{"compound": "Ir(CH2CHCH)(CO)3/Ir(211)", "method": "rev-vdW-DF2", "remark": "some starts fell apart, so it may be short-lived", "net adsorbate charge (Bader partitioning of the electron density) [e]": -0.31, "change in work function due to adsorption of one adsorbate per 1.82 nm² [eV]": -0.13, "highest-frequency harmonic mode of the adsorbate [cm-1]": 3126}
{"compound": "acetone adsorbed on amorphous SiO2 with 2.1 OSiMe3 and 2.1 OH per nm²", "system": "coverage 0.69 per nm², intact", "method": "r2SCAN+rVV10", "remark": "distant slab atoms move, so it may depend on the cell's size; one small patch, and a learned potential made the glass; the surface is metastable, as it has a lower form; at best metastable, as a reacted form is lower in r2SCAN+rVV10", "Bader net charge on the adsorbed molecule or its fragments [e]": 0.04, "E_vac(after adsorption) − E_vac(before adsorption) [eV]": -0.34}
{"compound": "adsorbed cyclo[C(C(C)(CH3))CHCHC(CH2)CHCH] on the Ru(10-11) surface", "method": "rev-vdW-DF2", "net adsorbate charge (Bader partitioning of the electron density) [e]": -1.07, "change in work function due to adsorption of one adsorbate per 1.59 nm² [eV]": -0.72, "highest-frequency harmonic mode of the adsorbate [cm-1]": 3063}
{"compound": "atomic Cl adsorbed on Mo(110) precovered with 5.3 C per nm²", "system": "1.12 nm² cell", "method": "rev-vdW-DF2", "remark": "the surface itself rearranges; the layer has a lower arrangement that the search missed", "net adsorbate charge (Bader partitioning of the electron density) [e]": -0.57, "change in surface work function after adsorption [eV]": -0.14, "highest-frequency harmonic mode of the adsorbate [cm-1]": 260}
{"compound": "Ti(OMe)4 adsorbed on bare NiAl(110)", "system": "molecular adsorbate, areal density 1.08 nm⁻²", "method": "r2SCAN+rVV10", "Bader net charge on the adsorbed molecule or its fragments [e]": -0.98, "Φ(with adsorbate) − Φ(without adsorbate) [eV]": -1.45}
{"compound": "Ni(acac) adsorbed on Si-terminated NiSi2(111)", "system": "acac: acetylacetonate", "method": "rev-vdW-DF2", "net adsorbate charge (Bader partitioning of the electron density) [e]": -1.78, "change in work function due to adsorption of one adsorbate per 1.15 nm² [eV]": -0.37, "highest-frequency harmonic mode of the adsorbate [cm-1]": 3067}
{"compound": "BHCl/Co(0001)", "method": "rev-vdW-DF2", "net adsorbate charge (Bader partitioning of the electron density) [e]": -0.24, "change in work function due to adsorption of one adsorbate per 0.85 nm² [eV]": 0.04, "highest-frequency harmonic mode of the adsorbate [cm-1]": 1801}
{"compound": "tBuNH2 adsorbed on Si(100)-(2×1), with one H on each dimer atom", "system": "molecular adsorbate, areal density 0.85 nm⁻²", "method": "r2SCAN+rVV10", "Bader net charge on the adsorbed molecule or its fragments [e]": 0.01, "E_vac(after adsorption) − E_vac(before adsorption) [eV]": -0.38}
{"compound": "propane adsorbed on bare Cu(111)", "system": "molecular adsorbate, areal density 1.14 nm⁻²", "method": "r2SCAN+rVV10", "Bader net charge on the adsorbed molecule or its fragments [e]": -0.04, "Φ(with adsorbate) − Φ(without adsorbate) [eV]": -0.41}
{"compound": "H atom adsorbed on Rh(211) at an O precoverage of 7.5 nm⁻²", "system": "surface cell area 1.07 nm²", "method": "rev-vdW-DF2", "net adsorbate charge (Bader partitioning of the electron density) [e]": -0.11, "change in surface work function after adsorption [eV]": 0.13, "highest-frequency harmonic mode of the adsorbate [cm-1]": 1360}
{"compound": "TaCl5 bound to hydroxylated bixbyite-phase Y2O3(111), areal density of bridging OH 3.1/nm²", "system": "molecular adsorbate, areal density 0.52 nm⁻²", "method": "r2SCAN+rVV10", "remark": "at best metastable, as a reacted form is lower in r2SCAN+rVV10; a bond of the surface opens", "Bader net charge on the adsorbed molecule or its fragments [e]": -0.51, "E_vac(after adsorption) − E_vac(before adsorption) [eV]": 1.24}
{"compound": "CH3CH2CHC/W(110)", "method": "rev-vdW-DF2", "net adsorbate charge (Bader partitioning of the electron density) [e]": -1.17, "change in work function due to adsorption of one adsorbate per 1.14 nm² [eV]": -0.45, "highest-frequency harmonic mode of the adsorbate [cm-1]": 3013}
{"compound": "ZrCl4 adsorbed on a freestanding MoS2 monolayer with one S vacancy per 16 top-layer S sites", "system": "molecular adsorbate, areal density 0.72 nm⁻²", "method": "r2SCAN+rVV10", "Bader net charge on the adsorbed molecule or its fragments [e]": -0.02, "E_vac(after adsorption) − E_vac(before adsorption) [eV]": 0.12}
{"compound": "adsorbed H2 on β-Si3N4(0001) with surface densities of 6.0 nm⁻² NH2 and 6.0 nm⁻² NH", "system": "molecular adsorbate, areal density 0.67 nm⁻²", "method": "r2SCAN+rVV10", "Bader net charge on the adsorbed molecule or its fragments [e]": -0.01, "E_vac(after adsorption) − E_vac(before adsorption) [eV]": 0.02}
{"compound": "N2O adsorbed on the fluorinated m-ZrO2(-111) surface with a surface F density of 18.0 nm⁻²", "system": "molecular adsorbate, areal density 0.75 nm⁻²", "method": "r2SCAN+rVV10", "remark": "the surface is metastable, as it has a lower form", "Bader net charge on the adsorbed molecule or its fragments [e]": 0.03, "E_vac(after adsorption) − E_vac(before adsorption) [eV]": -0.24}
{"compound": "N2H4 adsorbed on TiN(111), with a full layer of O in the places of the next N", "system": "coverage 1.08 per nm², intact", "method": "r2SCAN+rVV10", "remark": "an idealized termination", "Bader net charge on the adsorbed molecule or its fragments [e]": 0.22, "Φ(with adsorbate) − Φ(without adsorbate) [eV]": -0.98}
{"compound": "HBr adsorption complex on OH-covered amorphous HfO2, with 6.7 OH groups/nm²", "system": "molecular adsorbate, areal density 0.84 nm⁻²", "method": "r2SCAN+rVV10", "remark": "one small patch, and a learned potential made the glass; at best metastable, as a reacted form is lower in r2SCAN+rVV10", "Bader net charge on the adsorbed molecule or its fragments [e]": 0.01, "E_vac(after adsorption) − E_vac(before adsorption) [eV]": -0.14}
{"compound": "HCl adsorbed on hydroxylated bixbyite In2O3(111), with 3.4 bridging OH per nm²", "system": "coverage 0.56 per nm², intact", "method": "r2SCAN+rVV10", "remark": "at best metastable, as a reacted form is lower in r2SCAN+rVV10", "Bader net charge on the adsorbed molecule or its fragments [e]": -0.01, "E_vac(after adsorption) − E_vac(before adsorption) [eV]": -0.19}
{"compound": "Mo(NH2)(CO)5/β-Mo2N(001) (mixed Mo/N termination)", "method": "rev-vdW-DF2", "net adsorbate charge (Bader partitioning of the electron density) [e]": -1.88, "change in work function due to adsorption of one adsorbate per 1.62 nm² [eV]": 0.51, "highest-frequency harmonic mode of the adsorbate [cm-1]": 3422}
{"compound": "TiI4 on bare CoSi2(111) terminated by a Si-Co-Si trilayer", "system": "molecular adsorbate, areal density 0.91 nm⁻²", "method": "r2SCAN+rVV10", "remark": "partly dissociated, with a bond stretched by over 18%; at best metastable, as a reacted form is lower in r2SCAN+rVV10", "Bader net charge on the adsorbed molecule or its fragments [e]": -0.01, "Φ(with adsorbate) − Φ(without adsorbate) [eV]": -0.47}
{"compound": "Ni(CH3NC(CH3)NCH2) on the Ni/Si-terminated NiSi(111) surface", "method": "rev-vdW-DF2", "net adsorbate charge (Bader partitioning of the electron density) [e]": -1.50, "change in work function due to adsorption of one adsorbate per 1.16 nm² [eV]": -1.14, "highest-frequency harmonic mode of the adsorbate [cm-1]": 3067}
{"compound": "atomic H adsorbed on bare In0.5Ga0.5As(110)", "system": "coverage 0.69 per nm²", "method": "r2SCAN+rVV10", "remark": "the alloy is an ordered stand-in", "Bader net charge on the adsorbed molecule or its fragments [e]": -0.22, "E_vac(after adsorption) − E_vac(before adsorption) [eV]": -0.08, "absolute value of the Hirshfeld magnetic moment on the adsorbate [Bohr magnetons]": 0.00}
{"compound": "HCl adsorbed on GaN(0001), Cl-terminated at θ = 3/4 with respect to top Ga", "system": "molecular adsorbate, areal density 0.95 nm⁻²", "method": "r2SCAN+rVV10", "remark": "the slab has an unscreened polarization field", "Bader net charge on the adsorbed molecule or its fragments [e]": -0.01, "E_vac(after adsorption) − E_vac(before adsorption) [eV]": 0.32}
{"compound": "atomic O adsorbed on Al-terminated RuAl(100) precovered with 20.5 O per nm²", "system": "surface cell area 1.07 nm²", "method": "rev-vdW-DF2", "remark": "the surface itself rearranges; an adsorbed state may be short-lived; the layer has a lower arrangement that the search missed; may include a further rebuilding of the surface", "net adsorbate charge (Bader partitioning of the electron density) [e]": -1.36, "change in surface work function after adsorption [eV]": 0.45, "highest-frequency harmonic mode of the adsorbate [cm-1]": 552}